gaseous MnF, name: manganese monofluoride by binary-encounter-Bethe (BEB) theory on G0W0 levels//ωB97X-D3(BJ) (remark: not checked against measurements) → total electron-impact ionization cross section at 10 eV 0.252 Å², total electron-impact ionization cross section at 12 eV 0.498 Å², total electron-impact ionization cross section at 15 eV 1.04 Å², total electron-impact ionization cross section at 20 eV 2.09 Å², total electron-impact ionization cross section at 30 eV 3.44 Å², total electron-impact ionization cross section at 50 eV 4.61 Å²
gaseous C6H5I, name: iodobenzene by binary-encounter-Bethe (BEB) theory on G0W0 levels//ωB97X-D3(BJ) (remark: not checked against measurements) → total electron-impact ionization cross section at 10 eV 0.364 Å², total electron-impact ionization cross section at 12 eV 1.73 Å², total electron-impact ionization cross section at 15 eV 4.26 Å², total electron-impact ionization cross section at 20 eV 8.51 Å², total electron-impact ionization cross section at 30 eV 14.3 Å², total electron-impact ionization cross section at 50 eV 18.6 Å²
gaseous VCl3(OtBu), name: (tert-butoxo)trichlorovanadium by binary-encounter-Bethe (BEB) theory on Hartree-Fock orbitals with an ωB97M-V threshold (remark: not checked against measurements; its ionization threshold is unsure) → total electron-impact ionization cross section at 10 eV 0.0756 Å², total electron-impact ionization cross section at 12 eV 0.222 Å², total electron-impact ionization cross section at 15 eV 1.72 Å², total electron-impact ionization cross section at 20 eV 6.79 Å², total electron-impact ionization cross section at 30 eV 14.3 Å², total electron-impact ionization cross section at 50 eV 21.0 Å²
gaseous ZnMe2(NMe3), name: dimethyl(trimethylamine)zinc by binary-encounter-Bethe (BEB) theory on G0W0 levels//ωB97X-D3(BJ) (remark: not checked against measurements) → total electron-impact ionization cross section at 10 eV 0.340 Å², total electron-impact ionization cross section at 12 eV 0.996 Å², total electron-impact ionization cross section at 15 eV 2.93 Å², total electron-impact ionization cross section at 20 eV 7.38 Å², total electron-impact ionization cross section at 30 eV 14.1 Å², total electron-impact ionization cross section at 50 eV 19.8 Å²